First-principles data

DFT-r2SCAN gives Y at a Hf site in the (-111) twin boundary of the monoclinic HfO2 polymorph (substituting on the most open Hf site, charge -1, one solute atom per 1.32 nm²) (remark: not checked against measurements; no finite-size charge correction; the two grains differ in potential) a segregation energy relative to a substitutional site in bulk HfO2 (negative = favorable segregation) of -0.30 eV.